Computed values

compound	space group	case	method	r²SCAN adsorption energy E_ads of molecularly adsorbed CH₄ [eV]
AlRhO3	R-3	(0001) surface	r²SCAN	-0.16